Calculated properties

bare Pt(111), one impact of a neutral 6.8 eV Xe atom, incident at 45° from the normal, on a line that passes 1.31 Å from Pt at the top and 1.61 Å from Pt at the top, slab at 0 K, depths below the host's highest atom, negative above it
functional: r²SCAN molecular dynamics
remark: one trajectory, not a mean
Ek(slab) after 129.2 fs: 0.75 eV
Ek(slab) after 135 fs: 0.95 eV
Ek(slab) after 191.3 fs: 1.00 eV
Ek(slab) after 243.1 fs: 0.69 eV
Ek(slab) after 294.7 fs: 0.92 eV
Ek(slab) after 346.7 fs: 1.33 eV

InAs (F-43m) with Al on 6.25% of the In sites (1.1×10²¹ cm⁻³), periodic array of neutral dopants, at the undoped r2SCAN+rVV10 lattice, no spin-orbit coupling
functional: LAK on r²SCAN geometries
remark: not checked against measurements
electron–dopant scattering potential (rms matrix element × cell volume) for states 1.03 Å⁻¹ apart and 1.19 eV from the band edge: 10 eV Å³

CH3CH2C(O)CHCHCHCH on Co(0001)
functional: rev-vdW-DF2
minimum adsorbate–surface C–Co distance: 1.92 Å
minimum adsorbate–surface O–Co distance: 2.01 Å
longest intra-adsorbate C-C bond length: 1.52 Å
C-O bond length of the adsorbed species: 1.35 Å

adlayer of Cp on Ni(111), simulation cell of 1.32 nm² in the surface plane
functional: RPBE//rev-vdW-DF2
remark: not checked against measurements
E_f per adsorbate at 0.8 nm⁻² (average, referenced to CH4(g) and H2(g)): 6.11 eV
E_f per adsorbate at 1.5 nm⁻² (average, referenced to CH4(g) and H2(g)): 6.21 eV
E_f per adsorbate at 2.3 nm⁻² (average, referenced to CH4(g) and H2(g)): 6.28 eV
E_f per adsorbate at 3.0 nm⁻² (average, referenced to CH4(g) and H2(g)): 6.50 eV

HfO2:Sc (Pca2₁, 6.25% cation-site substitution, 1.56% of O sites vacant for charge balance), Hf30Sc2O63 SQS (one configuration), (111) film, in-plane strain +1% biaxial, single domain, long axis labelled 1, polarization axis labelled 3 with its sense taken from the fluorite parent
functional: r²SCAN+rVV10
remark: not checked against measurements
effective piezoelectric coefficient d33,f of a clamped film along the film normal: -0.81 pm/V

free pair of neutral palladium and xenon atoms, lowest-energy state found, with respect to the isolated atoms
functional: scalar-relativistic r²SCAN
remark: not checked against measurements
interaction energy at a separation of 0.8 Å: 692.7 eV
interaction energy at a separation of 0.9 Å: 442.1 eV
interaction energy at a separation of 1 Å: 280.7 eV
interaction energy at a separation of 1.1 Å: 177.6 eV
interaction energy at a separation of 1.2 Å: 112.8 eV
interaction energy at a separation of 1.3 Å: 72.02 eV

N in an interstitial site at the NiAl(110)–Ru(0001) coincidence boundary, one solute per 0.93 nm² of interface, lattice-matched at 8:15 surface cells with a 30° twist, mismatch strain of -0.2% and -2.2% taken up by Ru
functional: DFT-PBEsol
remark: the same calculation in r2SCAN missed its lab check; an idealized interface, with no sites tried inside the Ru; the conductor would break within itself first
Rice-Wang embrittlement energy per solute atom, signed negative for embrittlers and positive for cohesion enhancers, solute ending up on the Ru fracture surface: -1.40 eV

amorphous Si3N4 surface with 4.3 NH2 and 4.3 NH groups per nm², Hf atom (bonded to 4 Br, and to 2 N of the surface) of intact adsorbed HfBr4, coverage 0.86 × 10¹⁴ cm⁻²
functional: r²SCAN on r²SCAN+rVV10 geometries
remark: one small patch, and a learned potential made the glass; the surface is metastable, as it has a lower form; at best metastable, as a reacted form is lower
Bader effective charge of hafnium in the ground state: 2.31 e

amorphous In-Ga-Zn oxide (In:Ga:Zn = 2:2:1), O atom (bonded to 1 In, 1 Ga and 2 Zn; 2.88 Å from the defect) at interstitial H (charge -1; as H on metal; nearest metals Ga at 1.8 Å, Zn at 1.9 Å, In at 2.0 Å, Ga at 3.3 Å and Zn at 3.7 Å)
functional: HSE06 on r²SCAN geometries
remark: such values missed their lab check; a learned potential made the glass; usually not the lowest form at this charge
oxygen-17 quadrupolar coupling C_Q: -3.72 MHz

Al-doped HfO2/SiO2 gate stack on Si(001), Si atom (bonded to 3 Si at 2.35 to 2.39 Å; 0.0 Å from the defect's centre; 0.3 Å into the Si from the Si/SiO2 interface at the channel's upper face) at a Si dangling bond (backed by three Si) (charge -1; 0.3 Å into the Si from the Si/SiO2 interface at the channel's upper face) in a stack
functional: DFT-HSE06
remark: one small model of the interface
ground-state intrinsic atomic orbital (IAO) charge on the silicon atom: -0.33 e

a-InGaZnO4, Zn atom (bonded to 4 O; 3.46 Å from the defect) at an O vacancy holding one H (charge -1; as H on metal; the missing O was bonded to 2 In, 1 Ga and 1 Zn; nearest metals In at 2.1 Å, Ga at 2.1 Å, Zn at 2.2 Å, In at 2.3 Å and Zn at 3.3 Å)
functional: LAK on r²SCAN geometries
remark: such values missed their lab check; a learned potential made the glass; it may ionize in a larger cell; metals trap two of the electrons, and in HSE06 such forms are almost never as stable as charge +1
⁶⁷Zn NMR quadrupolar coupling parameter C_Q: 20.2 MHz

bare Si(100), with buckled dimers (p(2×2)), O atom (bonded to C) of intact adsorbed CO, coverage 0.85 per nm²
functional: HSE06 ΔSCF on r²SCAN+rVV10 geometries
remark: not checked against measurements; less sure, as electrons probably drifted into a level that the hole pulls down
O 1s binding energy shift relative to O bonded to C in gas-phase CO: -3.85 eV

fluorinated monoclinic HfO2(001), with 7.6 bridging F per nm², recoil ejection of O from the surface, kick along the outward normal to the O atom, which has 3 O-Hf bonds to the surface and lies 1.71 Å below the highest atom, 1.06 nm² cell at 0 K, one trajectory after a recoil of 12.16 eV
functional: r²SCAN molecular dynamics
surface-normal KE of O (t = 4.51 fs): 11.27 eV
surface-normal KE of O (t = 9.29 fs): 9.50 eV
surface-normal KE of O (t = 13.69 fs): 7.41 eV
surface-normal KE of O (t = 19.94 fs): 4.86 eV
surface-normal KE of O (t = 27.4 fs): 3.57 eV
surface-normal KE of O (t = 34.73 fs): 2.51 eV

W(cyclo[CCHCHCHCHCH]) adsorbed on Si-terminated tetragonal WSi2(112)
functional: RPBE//rev-vdW-DF2
remark: the same calculation in rev-vdW-DF2 missed its lab check
formation energy E_f with respect to solid tungsten and gaseous CH4 and H2: 6.97 eV

reaction Ir(MeCp)(chd)* → Ir(cyclo[CH2CHCHCHCHCH])(MeCp)* + H* on Ir(111) precovered with 1.2 (MeCp) per nm², 1.61 nm² cell, chd: 1,3-cyclohexadiene
functional: optB88-vdW//rev-vdW-DF2
remark: the same calculation in rev-vdW-DF2 missed its lab check on clean surfaces' barriers; it binds differently on the clean surface
ΔEa,app (covered − clean), with gas-phase reference states: 0.29 eV

gas-phase dissociation AlCl3(NMe3)⁺ (in loosely held pieces) → AlCl2(NMe3)⁺ + Cl
functional: ωB97M-V//ωB97X-D3(BJ)
remark: not checked against measurements
energy of dissociation at 0 K: 1.87 eV

nickel monosilicide (NiSi) in Pnma, orthorhombic, freestanding 1.84-nm-thick (010)-oriented thin film, thickness: 11 atomic layers, adsorbate: O (ordered, top side only), coverage: 3.5 atoms/nm²
functional: DFT-r2SCAN
remark: not checked against measurements
oxygen adsorption energy ΔE_ads per adatom (referenced to ½ O2, negative if favorable, without zero-point correction): -3.74 eV

abstraction WOCl4(g) + H(g) → WOCl3(g) + HCl(g)
functional: ωB97X-D3(BJ)
Hirshfeld stockholder charge on the first product's tungsten atom: 0.63 e
d(H–Cl) of the new bond in the second product: 1.28 Å
BO_Mayer(H–Cl) of the new bond in product 2: 0.99

non-crystalline Al2O3 carrying 7.2 OH per nm² of surface, C atom (bonded to 3 H and C; one of 2 alike) of intact adsorbed iPrOH, coverage 0.90 × 10¹⁴ cm⁻²
functional: r²SCAN on r²SCAN+rVV10 geometries
remark: one small patch, and a learned potential made the glass; the surface is metastable, as it has a lower form
Bader effective charge of carbon in the ground state: -0.01 e
final-state Bader charge of C, including the core-hole charge: -1.12 e
Bader electrons gained by the adsorbate upon core-hole creation (overestimates the charge transfer): 0.07
spread of initial-state C 1s binding-energy shifts over like sites (maximum minus minimum): 0.27 eV

AlEt3 adsorbed on α-cristobalite SiO2(101) with 4.9 single silanols per nm², coverage 0.61 × 10¹⁴ cm⁻², molecular state
functional: rev-vdW-DF2//r²SCAN+rVV10
remark: the same calculation in r2SCAN+rVV10 missed its lab check; counts from the monomer, though the vapour can be largely dimers
adsorption energy, defined as E(adsorbate/surface) − E(surface) − E(free adsorbate): -1.15 eV

CoSi2(111)/3C-SiC(111) coincidence interface (Si/Si termination) containing interstitial O, interfacial solute density of one atom per 1.10 nm², 9:13 surface cells in coincidence at 13.9°, SiC side strained by 1.5% and 1.5%
functional: DFT-PBEsol
remark: the same calculation in r2SCAN missed its lab check; an idealized interface, with no sites tried inside the SiC
Rice-Wang change in cleavage work per impurity atom (negative when embrittling), impurity left on the CoSi2 side of the cleaved interface: 0.07 eV

bare W(110) substrate, ordered monolayer of the carboxylic acid C13H26O2 (R-COOH → RCOO* + ½ H2, R = dodecyl), 3.54 × 10¹⁴ molecules/cm², 1 per cell
functional: rev-vdW-DF2
remark: this kind of calculation missed its lab check; a carboxylate has bent over, and binds through its carbon too; a packing with broken molecules is lower, so the layer may not last
d_SAM (top uncoated-surface atom to top adsorbate atom, excl. H): 11.4 Å

F at an interstitial site in amorphous In-Zn oxide (In:Zn = 1:2 at. ratio), fluorine incorporated as fluoride, bridging two indium atoms at 2.16 and 2.23 Å, defect charge -1
functional: DFT-r2SCAN
remark: a learned potential made the glass
highest harmonic vibrational frequency of the defect atoms (host fixed): 342 cm⁻¹
q_Bader of that F: -0.80 e

the gas-phase reaction GeHBr3 → GeHBr2 + Br
functional: a collision-limit estimate on ωB97M-V//PBE0-D3(BJ)
remark: not checked against measurements
upper-bound log10 k(p→∞) at 200 °C, with k in s⁻¹: -16.4
upper-bound log10 k(p→∞) at 300 °C, with k in s⁻¹: -10.5
upper-bound log10 k(p→∞) at 400 °C, with k in s⁻¹: -6.4

NH3 adsorbed on GaN(0001), with H on three in four of the top Ga atoms, coverage 0.95 × 10¹⁴ cm⁻², molecular state
functional: RPBE-D3//r²SCAN+rVV10
remark: not checked against measurements; the slab has an unscreened polarization field
adsorption energy, defined as E(adsorbate/surface) − E(surface) − E(free adsorbate): -1.73 eV

α-PbO2-type TiO2 supercell of 8 formula units with 1 Ti replaced by Pb and another 2 by Ta, minimum-energy configuration among those examined, at zero applied stress
functional: r²SCAN+rVV10
remark: this method missed its lab check; the α-PbO2-type cell is partly reconstructed; these methods wrongly put other TiO2 phases below rutile; the α-PbO2-type cell's phonons weren't tested
energy relative to rutile: -127.0 meV per formula unit

gaseous CH2FCH2F, name: 1,2-difluoroethane
functional: binary-encounter-Bethe (BEB) theory on Hartree-Fock orbitals with an ωB97M-V threshold
remark: not checked against measurements
position of the maximum in the electron ionisation cross-section: 102 eV

insertion TiBr4(g) + SiCl2(g) → Ti(SiBrCl2)Br3(g)
functional: ωB97M-V//ωB97X-D3(BJ)
remark: this method missed its lab check on activation energies; part of the path wasn't followed, so the barrier may be higher
enthalpy of the singlet transition state relative to the separated reactants at 298 K: 26.5 kJ mol⁻¹

clean (100)-oriented TiN surface, reaction MeSH → SMe* + H* (by S-H scission, with the H going to the surface's N; MeSH = methanethiol), in-plane cell area 1.16 nm², pressure of the gas 10 Pa
functional: transition-state theory on optB88-vdW//r²SCAN+rVV10
remark: r2SCAN+rVV10 missed its lab check on sticking probabilities; the product can fall back, so it assumes a further step that takes 1 s; with estimated vibrations
log10(r_net / s⁻¹) per site at 150 °C, competing reactions neglected: -5.1
log10(r_net / s⁻¹) per site at 250 °C, competing reactions neglected: -6.6
log10(r_net / s⁻¹) per site at 350 °C, competing reactions neglected: -7.5
log10(r_net / s⁻¹) per site at 450 °C, competing reactions neglected: -8.2

amorphous In-Ga-Zn oxide (In:Ga:Zn = 4:2:3), O atom (bonded to 3 In and 1 Ga; 2.91 Å from the defect) at an O vacancy (charge +2; the missing O was bonded to 2 In, 1 Ga and 1 Zn; nearest metals Zn at 1.8 Å, Ga at 2.5 Å, In at 2.6 Å, In at 2.7 Å and Zn at 3.5 Å)
functional: DFT-r2SCAN
remark: not checked against measurements; a learned potential made the glass; the structure isn't a minimum in HSE06; without the cell's charged background, about 0.2 eV higher per unit of positive charge; with the core hole its sign may differ
initial-state O 1s core-level binding energy shift relative to the O average in the defect-free film: -0.03 eV
O 1s binding energy shift in the initial-state approximation, relative to the same atom without the defect: -0.41 eV

free pair of neutral iron and silver atoms, lowest-energy state found, with respect to the isolated atoms
functional: scalar-relativistic ωB97M-V
remark: not checked against measurements
interaction energy at a separation of 2.2 Å: -0.490 eV

gas-phase protolysis Pt(CH3)3Cp + HCl → Pt(CH3)2CpCl + CH4
functional: transition-state theory with Eckart tunneling on PW6B95-D3(BJ)//ωB97X-D3(BJ)
remark: the same calculation in ωB97M-V missed its lab check on rates
log₁₀ of the rate coefficient in cm³ molecule⁻¹ s⁻¹ at 100 °C in the high-pressure limit: -31.0
log₁₀ of the rate coefficient in cm³ molecule⁻¹ s⁻¹ at 200 °C in the high-pressure limit: -27.4
log₁₀ of the rate coefficient in cm³ molecule⁻¹ s⁻¹ at 300 °C in the high-pressure limit: -25.1
log₁₀ of the rate coefficient in cm³ molecule⁻¹ s⁻¹ at 400 °C in the high-pressure limit: -23.4